First-principles data

Compound & Space group & System & Functional & Remark & Result \\
\hline
(31-43) boundary between twin-related grains of WC in the WC crystal structure & - & - & DFT-r2SCAN & not checked against measurements & separation energy 5.02 J m-2 \\
cubic C (carbon) & #227 & point defect As_{i}, charge state +1, 2 unpaired electrons, free-carrier scattering neglected, defect concentration 1 × 10²⁰ cm⁻³, T = 300 K, RTA & r2SCAN + T-matrix and Boltzmann transport & this method missed its lab check on dopants that give free carriers; leaves out scattering by the defect's spin or reorientation & ν at 50% cumulative κL 8.1 THz; phonon MFP at 50% thermal conductivity accumulation 130 nm \\
SiMe3(OEt) adsorbed on Si(100)-(2×1), with one H on each dimer atom & - & undissociated, 0.85 molecules/nm² & ωB97M-V//r2SCAN+rVV10 & not checked against measurements & adsorbate binding energy Eb (more negative = stronger binding) -0.50 eV \\
short-circuited TiN(111)/Pca2_1-Hf0.5Zr0.5O2(001)/TiN(111) heterostructure with each electrode terminated by its Ti plane & - & 8 cation planes thick, ordered alloy, rock-salt TiN strained to fit the film, abrupt single-domain model, polarization counted from cubic fluorite, with 1 O added for each outermost cation at its top interface, polarized away from the top interface & r2SCAN+rVV10 & not checked against measurements; the film became distorted at an interface; the reference film became distorted at an interface & ΔΦBn (top interface, vs. stoichiometric interface) 0.61 eV \\